Computed values

Compound  Space group  Functional  Result
trigonal Nb2Li2SeS3  P3m1, no. 156  r2SCAN  calculated VBM–CBM gap 0.78 eV
tetragonal ZnPt14Nb  P4/mmm, no. 123  r2SCAN  mean Bader atomic volume of niobium 11.2 Å3; mean Bader atomic volume of platinum 16.0 Å3; mean Bader atomic volume of zinc 9.7 Å3